Computed values

monoclinic Ba₆TeS₅ (No. 12); r2SCAN+rVV10; highest phonon frequency 251 cm-1; highest longitudinal phonon frequency at gamma 251 cm-1; mean phonon frequency 122 cm-1; Debye temperature of the mean phonon frequency 235 K; widest phonon gap 0 cm-1; zero point energy 22.7 meV/atom
tetragonal SmPS₄ (No. 142); r2SCAN; highest phonon frequency 596 cm-1; mean phonon frequency 250 cm-1; Debye temperature of the mean phonon frequency 480 K; widest phonon gap 125 cm-1; zero point energy 46.6 meV/atom; isochoric specific heat at 298 K 0.415 J/(g K)
orthorhombic La₂(SeO₃)₃ (lanthanum(III) selenite) (No. 62); r2SCAN; highest phonon frequency 862 cm-1; highest longitudinal phonon frequency at gamma 862 cm-1; mean phonon frequency 336 cm-1; Debye temperature of the mean phonon frequency 645 K; widest phonon gap 162 cm-1; zero point energy 62.5 meV/atom
rhombohedral InMg₂BiO₆ (No. 146); r2SCAN; highest phonon frequency 647 cm-1; highest longitudinal phonon frequency at gamma 647 cm-1; mean phonon frequency 356 cm-1; Debye temperature of the mean phonon frequency 682 K; widest phonon gap 43 cm-1; zero point energy 66.2 meV/atom
η-Ni₃Ti; r2SCAN; highest phonon frequency 302 cm-1; mean phonon frequency 214 cm-1; Debye temperature of the mean phonon frequency 410 K; widest phonon gap 0 cm-1; zero point energy 39.7 meV/atom; isochoric specific heat at 298 K 0.406 J/(g K)
BaAg2SiS4 (I222); r2SCAN; highest phonon frequency 536 cm-1; highest longitudinal phonon frequency at gamma 536 cm-1; mean phonon frequency 195 cm-1; Debye temperature of the mean phonon frequency 373 K; widest phonon gap 95 cm-1; zero point energy 36.2 meV/atom
alpha-OsP4 (P21/c); r2SCAN; highest phonon frequency 534 cm-1; mean phonon frequency 327 cm-1; Debye temperature of the mean phonon frequency 628 K; widest phonon gap 23 cm-1; zero point energy 60.9 meV/atom; isochoric specific heat at 298 K 0.318 J/(g K)
tetragonal VFeSbO₆ (No. 102); r2SCAN+U; highest phonon frequency 786 cm-1; mean phonon frequency 398 cm-1; Debye temperature of the mean phonon frequency 763 K; widest phonon gap 0 cm-1; zero point energy 74.0 meV/atom; isochoric specific heat at 298 K 0.504 J/(g K)
orthorhombic NiLa (No. 63); r2SCAN; highest phonon frequency 150 cm-1; mean phonon frequency 89 cm-1; Debye temperature of the mean phonon frequency 171 K; widest phonon gap 0 cm-1; zero point energy 16.6 meV/atom; isochoric specific heat at 298 K 0.248 J/(g K); vs observed: Debye temperature 166 K (CrB type, from Bloch-Grüneisen fit to resistivity, Bloch-Grüneisen resistivity fit)
monoclinic Hf₂CrBa₃O₉ (No. 12); r2SCAN+U; highest phonon frequency 801 cm-1; highest longitudinal phonon frequency at gamma 798 cm-1; mean phonon frequency 298 cm-1; Debye temperature of the mean phonon frequency 572 K; widest phonon gap 66 cm-1; zero point energy 55.5 meV/atom
triclinic Ba₂UO₁₀P₂ (No. 2); r2SCAN; highest phonon frequency 1165 cm-1; highest longitudinal phonon frequency at gamma 1165 cm-1; mean phonon frequency 418 cm-1; Debye temperature of the mean phonon frequency 802 K; widest phonon gap 170 cm-1; zero point energy 77.8 meV/atom
triclinic CoAgF₆ (No. 2); r2SCAN+U+rVV10; highest phonon frequency 700 cm-1; highest longitudinal phonon frequency at gamma 699 cm-1; mean phonon frequency 283 cm-1; Debye temperature of the mean phonon frequency 544 K; widest phonon gap 66 cm-1; zero point energy 52.7 meV/atom
monoclinic Sn₅MgTe₆ (No. 12); r2SCAN+rVV10; highest phonon frequency 181 cm-1; highest longitudinal phonon frequency at gamma 179 cm-1
orthorhombic NbBa₃P₃O (No. 62); r2SCAN+rVV10; highest phonon frequency 673 cm-1; highest longitudinal phonon frequency at gamma 673 cm-1; mean phonon frequency 195 cm-1; Debye temperature of the mean phonon frequency 374 K; widest phonon gap 211 cm-1; zero point energy 36.2 meV/atom
Mg4B2S6O25 (P-3); r2SCAN; highest phonon frequency 1478 cm-1; highest longitudinal phonon frequency at gamma 1476 cm-1; mean phonon frequency 560 cm-1; Debye temperature of the mean phonon frequency 1075 K; widest phonon gap 134 cm-1; zero point energy 104.2 meV/atom
triclinic ZnLiBO₃ (No. 2); r2SCAN (remark: has imaginary modes); highest phonon frequency 1398 cm-1; highest longitudinal phonon frequency at gamma 1397 cm-1